scalar-relativistic CCSD(T) gives the O–Ag pair (neutral atoms, isolated) (lowest electronic state found, relative to the separate atoms) (remark: not checked against measurements) a two-body interaction energy at 0.5 Å separation of 760.3 eV, a two-body interaction energy at 0.6 Å separation of 412.9 eV, a two-body interaction energy at 0.7 Å separation of 232.7 eV, a two-body interaction energy at 0.8 Å separation of 136.9 eV, a two-body interaction energy at 0.9 Å separation of 82.77 eV and a two-body interaction energy at 1 Å separation of 50.44 eV.

harmonic transition-state theory on rev-vdW-DF2 predicts that AlH(CH3)Br* → AlHBr* + CH3* on Al-terminated Al3Ti(110) (remark: this method missed its lab check on barriers; the saddle is mainly another motion than the bond's breaking) has a log10 k_fwd (s⁻¹) at 200 °C of 7.2, a log10 k_fwd (s⁻¹) at 300 °C of 8.1, a log10 k_fwd (s⁻¹) at 400 °C of 8.7, a log₁₀(k_−1/s⁻¹), reverse step, per site with θ = 1 for each reacting adsorbate, T = 300 °C of 11.5 and a reactive sticking coefficient at 300 °C (log10) of 0.0.

r2SCAN meta-GGA gives interfacial Sn at coincident Cu(111)/3C-SiC(-1-1-1) (C-terminated) (one solute atom per 0.72 nm², matched at 13:9 surface cells, rotated by 13.9°, SiC strained by -1.4% and -1.4%) (remark: not checked against measurements; an idealized interface, with no sites tried inside the SiC; includes a transfer of charge that parted faces wouldn't have) an E_seg,FS (solute, bulk Cu substitutional site to SiC fracture surface, negative if bound) of -2.22 eV.

DFT-LDA predicts that antiparallel bilayer HfS2 sliding from AbC AcB to AbC BaC stacking (under a vertical pressure of 4 GPa, sites lettered from the bottom, anions in capitals) (remark: not checked against measurements) has a single-layer 2D elastic constant C11 of 86.6 N/m and a single-layer 2D elastic constant C12 of 15.0 N/m.

HSE06 hybrid DFT gives In on Hf's site next to a vacancy of O in monoclinic HfO2 (space group P21/c) (charge +2, spin 1/2, on the O site with 3 Hf at a mean 2.08 Å, about C1 symmetry, nucleus: O with 2 Hf at 2.19 to 2.27 Å, 1 In at 2.20 Å and 1 O at 2.50 Å, with the most spin) an oxygen-17 hyperfine interaction tensor eigenvalue closest to zero of 66.8 MHz, a ¹⁷O principal hyperfine coupling constant (middle by magnitude) of 68.6 MHz, a principal component of A(¹⁷O) with the largest absolute value of -285 MHz and a core-polarization contribution to the ¹⁷O isotropic hyperfine coupling constant of 101 MHz.

LAK ΔSCF on r2SCAN geometries gives an In atom (with a share of the trapped electrons; neighbours O at 2.17, 2.22, 2.35 and 2.37 Å; nearest metal Ga at 2.65 Å; 4.55 Å from the defect) at interstitial H (charge -1; as a hydroxyl; nearest metals Ga at 2.3 Å, Zn at 2.3 Å, In at 2.6 Å, Ga at 2.8 Å and Ga at 3.0 Å) in amorphous mixed oxide of indium, gallium and zinc in the atomic proportions 1:2:1 (remark: not checked against measurements; a learned potential made the glass; it may ionize in a larger cell; metals trap two of the electrons, and in HSE06 such forms are almost never as stable as charge +1; without the cell's charged background, about 0.2 eV higher per unit of positive charge) a XPS chemical shift ΔE_b of the In 3d level relative to its mean in the defect-free film of -0.66 eV.

HISS predicts that the O-site Cl dopant in amorphous InGaZnO (In/Ga/Zn = 3/1/1) (at an O site originally bonded to Ga at 1.83 Å, In at 2.07 Å, In at 2.20 Å) (remark: a learned potential made the glass; not checked against measurements; one site in one model; includes a lasting rearrangement of the glass) has an E_CBM - E(+/-) of -0.68 eV.

RPBE//rev-vdW-DF2 predicts that the reaction COOH* → CO2* + H* on Si-terminated PtSi(011) (axes b < a < c) has an activation energy (E_a) relative to the adsorbed reactant state of 1.04 eV.

rev-vdW-DF2 predicts that the Sc(C2H5)I2 + H → ScI2 + C2H6 reaction with all species adsorbed on Al/Sc-terminated Al3Sc(111) (remark: this method missed its lab check; the saddle is only one stage's, and another may be higher; DFT didn't follow the whole path) has an E_a relative to separately adsorbed reactants of 0.75 eV.

RPBE-D3//r2SCAN+rVV10 predicts that EtOH adsorbed on bare β-Si3N4(0001) (coverage 0.67 per nm², reacted: split into C2H5O (on Si) and H (on N), 1 O-H bond opened) (remark: not checked against measurements; the surface is metastable, as it has a lower form; other products may be lower) has a reactive adsorption energy from the gas (negative if exothermic) of -3.52 eV.

scalar-relativistic Hartree-Fock gives the Li–Zn pair (neutral atoms, isolated) (lowest electronic state found, spin-unrestricted) (remark: unlike r2SCAN's) a net unpaired electron count at an internuclear distance of 0.6 Å of 3 and a net unpaired electron count at an internuclear distance of 0.7 Å of 3.

HSE06 hybrid DFT predicts that a Si dangling bond (two Si and one O back bonds) near the interface of Al-doped HfO2/SiO2/Si(001) (0.6 Å into the Si from interface 1, the upper (001) face of Si against SiO2) (remark: one site in one model; this method failed its lab check) has an energy of the +1/0 charge transition level above the valence-band maximum of silicon of 0.30 eV, a trap level depth E_c − E_t for the +1/0 transition, relative to E_c of silicon of 0.82 eV, a +1/0 trap level above the valence band edge of amorphous SiO2 of 3.91 eV, a (+1/0) charge transition level below the CBM of amorphous SiO2 of 3.56 eV, a +1/0 trap level above the valence band edge of amorphous HfO2 of 3.67 eV and a (+1/0) charge transition level below the CBM of amorphous HfO2 of 1.89 eV.